Computed values

We ran rev-vdW-DF2//r²SCAN+rVV10 on the reaction O-H* + HfCl4 → O-HfCl3* + HCl at a full inhibitor layer of butyltrihydroxysilane (bound by Si(nBu)(OH)3 + OH* → SiC4H11O3* + H2O; 4.2 per nm²), less one molecule per cell, on amorphous HfO₂ surface with an OH density of 6.7 nm⁻² (1.19 nm² cell) (remark: not checked against measurements; from a constrained structure, not a true saddle; one patch of a glass that a learned potential made; the reference layer relaxed to a lower form) and found that its transition-state energy (relative to the separated reactants) is -0.08 eV, its activation barrier (from the adsorbed state) is 1.28 eV and its shift of the transition-state energy by the inhibitor (inhibited less uninhibited surface, each at its best site) is 1.24 eV.